Simulation summary

crystal, method, result
BaAgP(0001) with a BiTi8O7(010) overlayer, r2SCAN+rVV10, shortest nearest-neighbor distance across the interface 2.64 angstrom; interfacial dipole shift 2.43 eV
InGa3N4(010) [wurtzite (11-20)] with a NdCd(110) overlayer, r2SCAN+rVV10, shortest nearest-neighbor distance across the interface 2.35 angstrom; interfacial dipole shift -0.664 eV
cubic ZrO2(111) with a hexagonal Co(0001) overlayer, r2SCAN+rVV10, shortest nearest-neighbor distance across the interface 2.03 angstrom; interfacial dipole shift 0.952 eV
NaHF2(01-12) with a NiAl(110) overlayer, r2SCAN+rVV10, shortest nearest-neighbor distance across the interface 1.92 angstrom; interfacial dipole shift 1.32 eV
"LaYO3(001) with a WC(10-10) overlayer, fit 3", r2SCAN+rVV10, shortest nearest-neighbor distance across the interface 1.43 angstrom
ZnSnF6(01-12) with a Bi(01-12) overlayer, r2SCAN+rVV10, shortest nearest-neighbor distance across the interface 2.72 angstrom; interfacial dipole shift -1.82 eV
InP(100) with a FeP2(101) overlayer, r2SCAN+rVV10, shortest nearest-neighbor distance across the interface 2.12 angstrom; interfacial dipole shift -0.728 eV
RbCaF3(110) with a Cu(110) overlayer, r2SCAN+rVV10, shortest nearest-neighbor distance across the interface 1.97 angstrom; interfacial dipole shift 0.736 eV
P-421c Pd4S(100) on F-43m GaN(110), r2SCAN+rVV10, shortest nearest-neighbor distance across the interface 2.06 angstrom; interfacial dipole shift -0.0655 eV
Ba2Bi2O5(100) with an Ag(110) overlayer, r2SCAN+rVV10, shortest nearest-neighbor distance across the interface 2.25 angstrom; interfacial dipole shift 0.877 eV
Sb2Se3(100) with a Gd2BiO2(001) overlayer, r2SCAN+rVV10, shortest nearest-neighbor distance across the interface 2.83 angstrom; interfacial dipole shift -1.38 eV
"SrBi2Ta2O9(100) with a Zr3Al3C5(0001) overlayer, fit 2", r2SCAN+rVV10, shortest nearest-neighbor distance across the interface 1.75 angstrom; interfacial dipole shift -2.40 eV
AlGaN2(010) [wurtzite (10-10)] with a WSi2(001) overlayer, r2SCAN+rVV10, shortest nearest-neighbor distance across the interface 1.79 angstrom; interfacial dipole shift 0.569 eV
As2Te3(100) with a Pt(111) overlayer, r2SCAN+rVV10, shortest nearest-neighbor distance across the interface 2.37 angstrom; interfacial dipole shift 1.32 eV
"Rb2Se(110) with a SrPd2(110) overlayer, fit 2", r2SCAN+rVV10, shortest nearest-neighbor distance across the interface 2.62 angstrom; interfacial dipole shift 2.15 eV
"tetragonal HfO2(100) with a Pt(111) overlayer, fit 4", r2SCAN+rVV10, shortest nearest-neighbor distance across the interface 2.07 angstrom; interfacial dipole shift 1.59 eV
Ar(100) with a Mo5Si3(110) overlayer, r2SCAN+rVV10, shortest nearest-neighbor distance across the interface 2.97 angstrom; interfacial dipole shift 1.01 eV
Bi4Ge3O12(100) with an In(001) overlayer, r2SCAN+rVV10, shortest nearest-neighbor distance across the interface 2.15 angstrom; interfacial dipole shift -1.09 eV
I4/mmm TiAl3(001) on Pm-3m LaAlO3(100), r2SCAN+rVV10, shortest nearest-neighbor distance across the interface 1.98 angstrom; interfacial dipole shift 1.33 eV
"R-3c PrAlO3(01-12) on Fd-3m Si(100), fit 3", r2SCAN+rVV10, shortest nearest-neighbor distance across the interface 1.65 angstrom
Fm-3m Cu(111) on R-3 BiI3(0001), r2SCAN+rVV10, shortest nearest-neighbor distance across the interface 2.86 angstrom; interfacial dipole shift 0.647 eV
CaB2O4(001) with a Na(110) overlayer, r2SCAN+rVV10, shortest nearest-neighbor distance across the interface 2.44 angstrom; interfacial dipole shift 1.14 eV
"YCuS2(001) with an AlP(111)B overlayer, fit 2", r2SCAN+rVV10, shortest nearest-neighbor distance across the interface 2.26 angstrom
Zr3N4(100) with an IrO2(100) overlayer, r2SCAN+rVV10, shortest nearest-neighbor distance across the interface 1.84 angstrom; interfacial dipole shift 1.48 eV
DyCl3(001) with a MoSi2(001) overlayer, r2SCAN+rVV10, shortest nearest-neighbor distance across the interface 3.16 angstrom; interfacial dipole shift 0.122 eV
hexagonal CdSe(10-10) with a Pt(111) overlayer, r2SCAN+rVV10, shortest nearest-neighbor distance across the interface 2.43 angstrom; interfacial dipole shift 0.753 eV
BaCl2(100) with a CoSi(100) overlayer, r2SCAN+rVV10, shortest nearest-neighbor distance across the interface 2.27 angstrom; interfacial dipole shift 0.294 eV
Fddd TiGe2(010) on R-3m RbLaS2(0001), r2SCAN+rVV10, shortest nearest-neighbor distance across the interface 3.53 angstrom; interfacial dipole shift 2.30 eV
Cu2ZnSnS4(100) with a BiGaO3(001) overlayer, r2SCAN+rVV10, shortest nearest-neighbor distance across the interface 1.92 angstrom
InGaAs2(100) [zincblende (110)] with a Nb2AlC(0001) overlayer, r2SCAN+rVV10, shortest nearest-neighbor distance across the interface 2.53 angstrom; interfacial dipole shift 0.478 eV
"I4/mmm TiGa3(001) on P-43m Cu3NbS4(110), fit 3", r2SCAN+rVV10, shortest nearest-neighbor distance across the interface 2.29 angstrom; interfacial dipole shift -1.51 eV
BaTe2(101) with a TaRu(111) overlayer, r2SCAN+rVV10, shortest nearest-neighbor distance across the interface 2.74 angstrom; interfacial dipole shift 0.0332 eV